Simulation summary

Calculations on Ba5AgAu4 [P4/mmm] with r²SCAN yield a cell volume per atom of 32.0 Å3/atom.